Calculated properties

DFT (r2SCAN) run on SnTi3O(211) [Pm-3m] finished: surface energy = 1.4 J m⁻²
DFT (r2SCAN) run on IrLa4O7(20-3) [C2/m] finished: surface energy = 0.9 J m⁻²
DFT (r2SCAN) run on Pd9Si2(001) [Pnma] finished: surface energy = 1.5 J m⁻²
DFT (r2SCAN) run on Ga2Ag2Se3S(101) [C2] finished: surface energy = 0.4 J m⁻²
r2SCAN+rVV10 run on As2Te2S(201) [C2/m] finished: surface energy = 0.2 J m⁻²
r2SCAN+rVV10 run on BiInTe [P-3m1], (10-10) surface (remark: perhaps lowered by a distortion) finished: surface energy = 0.5 J m⁻²
DFT (r2SCAN) run on SnCu2Se2S(110) [Cc] finished: surface energy = 0.4 J m⁻²
DFT (r2SCAN) run on In3Nd10Te3(10-11) [P-62m] finished: surface energy = 0.8 J m⁻²
DFT (r2SCAN) run on Al2Y4O(001) [I4/mmm] finished: surface energy = 0.8 J m⁻²
DFT (r2SCAN) run on Zr2Y3N4(01-14) [P-3m1] finished: surface energy = 1.3 J m⁻²
DFT (r2SCAN) run on C15b Ni5Zr(100) finished: surface energy = 2.4 J m⁻²
r2SCAN+rVV10 run on AgCd2GaS4 [Pmn21], (110) surface finished: surface energy = 0.5 J m⁻²
r2SCAN+rVV10 run on BiGa2Sb(110) [I-42d] finished: surface energy = 0.6 J m⁻²
DFT (r2SCAN) run on AlCu2BSe4(103) [I-4] finished: surface energy = 0.5 J m⁻²
DFT (r2SCAN) run on α-Cu4BaS3(012) finished: surface energy = 0.5 J m⁻²
DFT (r2SCAN) run on HfCuGa [P63mc], (10-13) surface finished: surface energy = 2.1 J m⁻²
DFT (r2SCAN) run on Al2ZnGeN4(100) [Pmn2_1] finished: surface energy = 2.2 J m⁻²
DFT (r2SCAN) run on Fe3Ir4 [C2/m], (31-1) surface finished: surface energy = 2.3 J m⁻²
DFT (r2SCAN) run on Rh3Ru2FeSc2B2(210) [Pbam] finished: surface energy = 2.4 J m⁻²
DFT (r2SCAN) run on Ho3ScO6 [R-3], (0001) surface finished: surface energy = 1.5 J m⁻²
DFT (r2SCAN) run on LaCoSb2 [P4/nmm], (001) surface finished: surface energy = 0.9 J m⁻²
DFT (r2SCAN) run on Co13Fe2(120) [P-1] finished: surface energy = 2.4 J m⁻²
r2SCAN+D4 run on Sb2C4O5F12 [C2/c], (10-1) surface finished: surface energy = 0.1 J m⁻²
DFT (r2SCAN) run on ilmenite TiNiO3(01-15) [R-3] finished: surface energy = 1.2 J m⁻²